* AlBNAs (#160), -3% (11-20) biaxial strain: HSE06 calculated band gap 0.73 eV
* Ag2PbCl4 (#12): r2SCAN formation energy -0.93 eV per atom